[r2SCAN+rVV10] free-standing Hf0.5Zr0.5O2 slab (parent phase: polar orthorhombic Pca21, orientation: (001), cation layers: 6), polar axis c, Hf and Zr in alternate planes, 1×2 cell, with 2 × (OH⁻ added on the positive face and H⁺ added on the negative face), doped with 1 La for Hf and 1 F for O per 53 Å² cell, dopants in the outermost cation layer at the polarization's positive face (remark: not checked against measurements): smallest La-to-F distance r_min = 2.65 Å, change in bond vectors far from the dopant atoms (mean) = 0.01 Å